First-principles data

Compound	Symmetry	System	Functional	Theoretical E_gap [eV]	observed
MoPdNi₂Ge₂	P4mm, #99	-1.5% uniaxial strain parallel to [001]	HSE06	0.0	-
Zn2InN	P63/mmc	on the lattice of Mg2InN	HSE12s	0.0	-
SrZn₂Si₂N	Fmmm, #69	-	rVV10	0.0	-
Ti₃MoC₂N₂	Cmmm, #65	-	HSE06	0.0	-
Ba₄Hg₂BiAsSb₂	Pm, #6	-	HSE03	0.3	-
CsCaCuSe2	Cmme	-	DD-RSH-CAM	4.3	-
Zr₂PdPtCu₂In₂	P4̄m2, #115	-	PBEsol	0.0	-
LiF	Fm-3m	+0.8% biaxial strain in the (110) plane	r²SCAN	10.5	unstrained LiF (Fm-3m): band gap 13.6 eV (direct)
BaNiSn3	I4mm	-	HSE06	0.0	-
BaSi2	P4332	-1% biaxial strain in the (111) plane	HSE06	0.4	unstrained BaSi2 (orthorhombic): band gap 1.3 eV (polycrystal, resistivity vs temperature)
Sr₉Te₂Se	C2/m, #12	keeping the Ba₉Te₂Se lattice	HSE06	0.0	-
indium niobate	Pnc2, #30	-	HSE06	4.9	-
CrNb₂CN₂	Immm, #71	(010) plane strained biaxially by -3%	PBEsol+SOC	0.0	-
K₂Na₂TiTe₄	C222, #21	-	HSE06	2.2	-
ZrPbO4	I41md	-	HSE06	2.4	-
TiRhCu	C2/c, #15	-	rev-vdW-DF2	0.0	-